According to RPBE//rev-vdW-DF2, the reaction Ir(acac)3* → Ir(acac)2* + acac* on Si-terminated IrSi(011) (axes b < a < c) (acac: acetylacetonate) (remark: this method puts whole depositions too far uphill) has a reaction energy relative to isolated adsorbed species, without coadsorbate interactions of -2.54 eV.
At the optB88-vdW//rev-vdW-DF2 level, the reaction SiH2OC(CH3)(CHC(CH3)(O))* → SiHOC(CH3)(CHC(CH3)(O))* + H* on Ni/Si-terminated NiSi(111) (remark: not checked against measurements) shows a reaction energy relative to isolated adsorbed species, without coadsorbate interactions of -0.41 eV.
At the r2SCAN+rVV10//rev-vdW-DF2 level, the reaction AlClI2* → AlI2* + Cl* on Al/Ir-terminated IrAl(110) (remark: this method puts whole depositions too far uphill) shows a reaction energy relative to isolated adsorbed species, without coadsorbate interactions of 0.85 eV.
At the RPBE//r2SCAN+rVV10 level, the reaction Si (adatom) + Ga (top layer) → Si (top layer) + Ga (adatom) (an adatom's exchange into the top layer) on clean (11$\bar{2}$0) face of GaN (1.14 nm² cell) (remark: not checked against measurements) shows a net energy change on reaction, ΔE of -2.08 eV.
At the r2SCAN+rVV10 level, the reaction F* + SiMe3(NMe2) → NMe2* + SiMe3F (SiMe3(NMe2) = (dimethylamino)trimethylsilane) on HfO$_2$ (amorphous, 6.7 surface F per nm²) (1.19 nm² cell) (remark: not checked against measurements; one patch of a glass that a learned potential made; the slab has a lower form) shows a ΔE$_r$ for forming the adsorbed products from the non-interacting reactants of -0.48 eV, a net reaction energy with reactants and products at infinite separation of -0.03 eV and a by-product desorption energy of 0.46 eV.
According to optB88-vdW//rev-vdW-DF2, the elementary step SiH$_3$Br* + * → SiH$_2$Br* + H* on C54-TiSi$_2$(111) with Si termination (remark: not checked against measurements; a pose with a barely broken bond is lower) has a reaction energy relative to isolated adsorbed species, without coadsorbate interactions of -0.50 eV.
According to r2SCAN+rVV10//rev-vdW-DF2, the reaction MoHI$_3$* + H* → MoI$_3$* + H$_2$* on the Mo(110) surface (remark: this method puts whole depositions too far uphill; a bond is so stretched that an adsorbate may be little more than its pieces) has a reaction energy relative to isolated adsorbed species, without coadsorbate interactions of 0.98 eV.
At the RPBE//r2SCAN+rVV10 level, the etch step (*Si)2GeF2 + F2(g) → (*Si)GeF3 + *SiF (F2 breaking the Ge-Si back bond; once the site has reacted with 1 F2; Ge in place of the reacting Si atom) on mono-F-terminated Si(100)-(2×1) (one F bonded to each dimer atom) (1.18 nm² cell) (remark: not checked against measurements; a ligand bridges two atoms, which the equation doesn't show; other bonds change too) shows an energy of the product relative to the separated reactants of -4.92 eV.
According to rev-vdW-DF2, surface decomposition of CH$_3$NH* to CH$_3$N* + H* on the Si termination of NbSi$_2$(10$\bar{1}$2) (remark: not checked against measurements) has a reaction energy relative to isolated adsorbed species, without coadsorbate interactions of -0.18 eV.
At the r2SCAN+rVV10//rev-vdW-DF2 level, the reaction Mo((CH3)3CNH)(NH2)* → Mo((CH3)3CN)(NH2)* + H* on Mo/N-terminated β-Mo2N(001) (remark: this method puts whole depositions too far uphill; the program warned about an electronic state) shows a reaction energy relative to isolated adsorbed species, without coadsorbate interactions of -0.52 eV.
According to optB88-vdW//rev-vdW-DF2, CCHCHCHCCH$_2$CH$_2$CO(ads) → CCHCHCHCCHCH$_2$CO(ads) + H(ads) on the Rh(111) surface (remark: not checked against measurements) has a reaction energy relative to isolated adsorbed species, without coadsorbate interactions of 0.02 eV.
At the optB88-vdW//rev-vdW-DF2 level, H* + TiCl$_2$* → HCl* + TiCl* on Al-terminated Al$_3$Ti(110) (remark: this method puts whole depositions too far uphill) shows a reaction energy relative to isolated adsorbed species, without coadsorbate interactions of 2.00 eV.